First-principles data

* NaNbO2 (R3m): vdW-DF3-opt2 calculated E_g (direct) 1.704 eV
* LiCo2GaO4 (I-42m): HSE06 calculated E_g (direct) 3.247 eV, largest local magnetic moment (spin contribution) 2.560 μ_B